{"compound": "Zr2Ge2SiTe", "space_group": "Cmcm", "method": "r2SCAN+rVV10", "energy of formation [eV/atom]": -0.80}
{"compound": "scandium aluminate", "space_group": "Pnma", "method": "DFT-HSE06", "electronic permittivity": 3.29, "lowest optical vibration at Γ [cm⁻¹]": 94, "highest vibration at Γ, with the longitudinal shift [cm⁻¹]": 911}
{"compound": "Sc3Hf3Hg2PbB8N", "space_group": "P3m1", "method": "DFT-r2SCAN", "volume [Å³/atom]": 13.2}
{"compound": "In25Se24", "space_group": "P-31m", "method": "r2SCAN+rVV10", "shear modulus [GPa]": 8, "Young's modulus [GPa]": 21}
{"compound": "tungsten diboride", "space_group": "R-3m", "system": "(20-25) surface", "method": "DFT-r2SCAN", "surface energy [J/m2]": 3.52}
{"compound": "B8 magnesium telluride", "method": "DFT-r2SCAN", "net moment [μB/atom]": 0.00}
{"compound": "ordered BeTe0.5Se0.5", "space_group": "I-42d", "method": "G₀W₀@r2SCAN (with r2SCAN's spin-orbit coupling added)", "computed least direct gap by G0W0 with spin-orbit coupling [eV]": 3.42, "computed excess of the least direct gap over the band gap by G0W0 with spin-orbit coupling [eV]": 0.00}
{"compound": "BiCu3S3", "space_group": "P212121", "system": "element: Cu, temperature: 600, vacancies: 0", "method": "PET-MAD corrected by r2SCAN, by classical dynamics", "log tracer diffusion coefficient of Cu (or its upper limit) at 600 K in the perfect crystal [log₁₀ of cm²/s]": -5.67, "log10 of Cu's ionic conductivity (or its upper limit) at 600 K in the perfect crystal, in dynamics under a potential corrected by DFT [S/cm]": -0.48, "activation energy of Cu's diffusion in the perfect crystal, in dynamics under a potential corrected by DFT [eV]": 0.32}
{"compound": "ZrTiBi", "space_group": "I4/mmm", "system": "(001) surface", "method": "r2SCAN+rVV10", "work function [eV]": 3.23}
{"compound": "Hf2Te13", "space_group": "C2/m", "method": "r2SCAN+D4", "volume [Å³/atom]": 33.8}
{"compound": "Zn6In5GaAs6Te6", "space_group": "Pm", "system": "(0 1 0) surface", "method": "r2SCAN+rVV10", "surface energy [J/m2]": 0.71}
{"compound": "KInHfTeSe6", "space_group": "P312", "method": "r2SCAN+rVV10", "shear modulus [GPa]": 14, "Young's modulus [GPa]": 34}
{"compound": "ordered Ge0.125Si0.875C", "space_group": "F-43m", "method": "G₀W₀@r2SCAN", "computed band gap by G0W0 [eV]": 2.63}
{"compound": "Sr3LaSbTe2Se", "space_group": "R3m", "method": "r2SCAN+rVV10", "net moment [μB/atom]": 0.00}
{"compound": "Cu2SiSe2S", "space_group": "Cmc21", "method": "HSE06+D3", "computed least direct gap [eV]": 2.26, "computed band gap with spin-orbit coupling [eV]": 2.00, "density [g/cm³]": 5.05, "energy above competing phases [meV/atom]": 20}
{"compound": "Ca3AlAs3", "space_group": "Pnma", "system": "(0 0 1) surface", "method": "r2SCAN+rVV10", "adsorption energy of O by the try's functional [eV]": -0.35}